Calculated properties

r2SCAN meta-GGA run on ordered Zr0.5Ti0.5N (space group R-3m, No. 166) finished: colour parameter L* = 91, a* coordinate in CIELAB color space = -4, yellowness (b*) = 32, CIELAB chroma C* = 32
r2SCAN meta-GGA run on ScMgHf2N (space group P4/mmm) finished: real part of the dielectric function at 633 nm = 4.0, imaginary dielectric function ε2(633 nm) = 16
r2SCAN meta-GGA run on Ca8Si11 (space group Imm2, No. 44) finished: reflectance dip wavelength = 660 nm, reflectance at the dip = 35 %
r²SCAN+rVV10 run on GdPoI (space group Pmmn, No. 59) finished: energy above hull (E_hull) = 9 meV/atom, cohesive energy of the solid = 4.16 eV per atom, calculated density = 6.81 g/cm3, SOC-corrected formation energy = -1.362 eV per atom
r2SCAN meta-GGA run on CoNi2Ir (space group P2/m, No. 10) finished: Drude plasma frequency = 6.13 eV, RMS Fermi velocity = 4.22 ×10⁵ m/s, ρ·λ = 6.20 ×10⁻¹⁶ Ω m², lowest free-carrier plasma energy = 5.30 eV, highest plasma frequency ωp in any direction = 7.11 eV, best-axis ρλ = 4.61 ×10⁻¹⁶ Ω m²
r2SCAN meta-GGA run on Ba2ZrO4 (space group Pbam, No. 55) finished: Pugh's ratio B/G = 2.38, speed of longitudinal sound waves = 5.22 km/s, S-wave velocity VS = 2.71 km/s, average speed of sound = 3.04 km/s, Debye temperature = 352 K, glass limit of κ_lat = 0.90 W m-1 K-1
r²SCAN+rVV10 run on C11H10ClNO3 (space group P21, No. 4) finished: dNN(H–O) = 1.00 Å, dNN(H–N) = 1.02 Å, dNN(C–H) = 1.08 Å, dNN(C–O) = 1.22 Å, distance between nearest carbon atoms = 1.35 Å, dNN(C–Cl) = 1.73 Å
r2SCAN meta-GGA run on YbRu2Ge2 (space group I4/mmm, No. 139) finished: absorption cross section per unit volume of a small sphere in water from 400 to 700 nm = 16 μm²/μm³, absorption cross section per unit volume of a small sphere in water from 700 to 1350 nm = 8.0 μm²/μm³
r²SCAN+rVV10 run on frolovite (Ca[B(OH)4]2) finished: mean Bader atomic volume of calcium = 11.6 Å3, mean Bader atomic volume of hydrogen = 1.7 Å3, mean Bader atomic volume of boron = 1.2 Å3, mean Bader atomic volume of oxygen = 14.3 Å3
r2SCAN meta-GGA run on BaSrAuGe3 (space group Fmmm, No. 69) finished: number of 5p electrons per barium atom in filled states = 6.0, mean energy of the filled barium 5p states measured from the Fermi level = -13.84 eV, number of 5d electrons per gold atom in filled states = 9.7, mean energy of the filled gold 5d states measured from the Fermi level = -5.14 eV, number of 4s electrons per germanium atom in filled states = 1.5, mean energy of the filled germanium 4s states measured from the Fermi level = -8.88 eV
r2SCAN meta-GGA run on Ca2La2MgTi3O12 (space group P21/c) finished: energy separation between the two highest valence bands = 0.00 eV
r2SCAN meta-GGA run on CaCo2C2 (space group I4/mmm, No. 139) (remark: metallic, and in good metals electrons carry most of the heat) finished: Pugh's ratio B/G = 1.91, speed of longitudinal sound waves = 6.96 km/s, S-wave velocity VS = 3.87 km/s, average speed of sound = 4.31 km/s, Debye temperature = 571 K, glass limit of κ_lat = 1.6 W m-1 K-1
r²SCAN+rVV10 run on C14H10N2O2 (space group P-1) finished: number of 2p electrons per carbon atom in filled states = 2.7, C 2p-band center vs. VBM (occupied states) = -4.64 eV, number of 1s electrons per hydrogen atom in filled states = 0.7, H 1s-band center vs. VBM (occupied states) = -5.52 eV, number of 2p electrons per oxygen atom in filled states = 4.4, O 2p-band center vs. VBM (occupied states) = -3.90 eV
r²SCAN+U+rVV10 run on Rb2NaTiBr6 (space group C2/m, No. 12) finished: electron band mass = 4.20 m_e
r2SCAN meta-GGA run on RbPdF3 (space group Pm-3m, No. 221) finished: avg. Bader charge (Rb) = 0.91 e, avg. Bader charge (Pd) = 1.28 e, avg. Bader charge (F) = -0.73 e
r²SCAN+U run on Li2AgNiCl6 (space group P1, No. 1) finished: VB1–VB2 splitting in the spin channel of the VBM = 0.03 eV
r²SCAN+rVV10 run on Cs3NaIn2Br6 (space group C2/m, No. 12) finished: enthalpy of formation = -1.5 eV per atom
r²SCAN+rVV10 run on K2UTiSe4 (space group P2/m, No. 10) finished: Ti 3d-band center vs. VBM (occupied states) = -1.71 eV, number of 4p electrons per selenium atom in filled states = 4.8, Se 4p-band center vs. VBM (occupied states) = -3.25 eV
r2SCAN meta-GGA run on Sr2MgCu4Sn3 (space group P-4m2, No. 115) finished: reflectance dip wavelength = 400 nm, reflectance at the dip = 40 %
HSE06 hybrid DFT run on Rb3RhF7 (space group Cm, No. 8) finished: highest Rh on-site moment magnitude within atom-centered spheres = 0.62 μB
r2SCAN meta-GGA run on PdPtCuAl (space group Pmmm, No. 47) finished: dNN(Pd–Cu) = 2.63 Å, dNN(Pt–Al) = 2.63 Å
r2SCAN meta-GGA run on SrNi2S3 (space group P41212, No. 92) finished: effective hole mass parallel to the ab plane = 1.8 m_e, m*h,∥c = 1.9 m_e
r2SCAN meta-GGA run on Mg5Pt2Ga5 (space group C2/m, No. 12) finished: Im ε_inter at ħω = 0.5 eV = 83, Im ε_inter at ħω = 0.75 eV = 60, Im ε_inter at ħω = 1 eV = 50, Im ε_inter at ħω = 1.25 eV = 42, Im ε_inter at ħω = 1.5 eV = 32, Im ε_inter at ħω = 2 eV = 21
r²SCAN+rVV10 run on W2MoTe2Se4 (space group P3m1) finished: energy separation between the two highest valence bands = 0.47 eV